First-principles data

| Compound | Case | Method | Isotropic ¹³C hyperfine coupling a [MHz] | Axial ¹³C hyperfine coupling b (A∥ = a + 2b) [MHz] | Net spin on the atom (in its Voronoi cell) [electrons] |
|---|---|---|---|---|---|
| 4H-SiC | Ta interstitial defect (Ta_i), 4H polytype, charge 0, spin 1/2, about C3v symmetry, nucleus: C with 4 Si at 1.87 to 1.89 Å, 5.03 Å from the atom with the most spin, mean of 3 alike | PBEsol on HSE06 geometries | 12.9 | 0.60 | 0.007 |